Calculated properties

Within transition-state theory on HSE06-D3(BJ)//r²SCAN+rVV10, the reaction [C5HF6O2]* + Ru(tmm)(CO)3 → [C5HF6O2]Ru(tmm)(CO)2* + CO (Ru(tmm)(CO)3 = tricarbonyl(trimethylenemethane)ruthenium) at a full inhibitor layer of hexafluoroacetylacetone (enol) (bound by Hhfac + NH2* → C5HO2F6* + NH3; 1.7 per nm²), less one molecule per cell, on amorphous Si3N4 with 4.3 NH2 and 4.3 NH per nm² (1.16 nm² cell, gas at 10 Pa) (remark: not checked against measurements; its edge-sharing tetrahedra may be unusually reactive; one patch of a glass that a learned potential made; the slab has a lower form; with estimated vibrations) is found to have a log10 of the net rate per site in s⁻¹, ignoring competing reactions (150 °C) of -15.8, a log10 of the net rate per site in s⁻¹, ignoring competing reactions (250 °C) of -12.9 and a log10 of the net rate per site in s⁻¹, ignoring competing reactions (350 °C) of -10.9.
The reaction AlH3(NMe3) → AlH3* + NMe3 (AlH3(NMe3) = trihydrido(trimethylamine)aluminium) on methylated amorphous SiO2 (a model of SiOCH), with 2.8 Si-CH3 and 1.4 OH per nm² (1.45 nm² cell, gas at 10 Pa) was studied in transition-state theory on r²SCAN+rVV10 (remark: this method missed its lab check on sticking probabilities; one patch of a glass that a learned potential made; the saddle may be that of another motion; the slab may have a lower form; with estimated vibrations), where its log10 of the net rate per site in s⁻¹, ignoring competing reactions (150 °C) equals -2.7, its log10 of the net rate per site in s⁻¹, ignoring competing reactions (250 °C) equals -2.1, its log10 of the net rate per site in s⁻¹, ignoring competing reactions (350 °C) equals -1.8 and its log10 of the net rate per site in s⁻¹, ignoring competing reactions (450 °C) equals -1.6.
The reaction [C4H9S]* + Ru(EtCp)2 → EtCp* + [C4H9S]Ru(EtCp) (Ru(EtCp)2 = bis(ethylcyclopentadienyl)ruthenium) at a full inhibitor layer of butanethiol (bound by BuSH → C4H9S* + ½ H2; 5.7 per nm²) on bare Ru(0001) (1.57 nm² cell, gas at 10 Pa) was studied in transition-state theory on optB88-vdW//r²SCAN+rVV10 (remark: not checked against measurements; from a constrained structure, not a true saddle; the final products' energy is unknown; with estimated vibrations), where its log10 of the net rate per site in s⁻¹, ignoring competing reactions (150 °C) equals -94.3, its log10 of the net rate per site in s⁻¹, ignoring competing reactions (250 °C) equals -76.6 and its log10 of the net rate per site in s⁻¹, ignoring competing reactions (350 °C) equals -64.5.